Computed values

Crystal & Space group & System & Theory & Remark & ¹⁷⁷Hf Fermi contact hyperfine interaction [MHz] & Dipolar ¹⁷⁷Hf hyperfine coupling constant T (A∥ = a_iso + 2T) [MHz] \\
\hline
monoclinic HfO2 & P21/c, monoclinic & vacancy-H pair (V_O–H_i), charge -2, spin 1/2, on the O site with 4 Hf at a mean 2.20 Å, about C1 symmetry, nucleus: Hf with 6 O at 2.09 to 2.27 Å, with the most spin & r2SCAN on HSE06 geometries & hardly checked against measurements for such a metal; the orbital term is left out, and may be large; the isotropic part lacks core polarization & -22.2 & -4.62 \\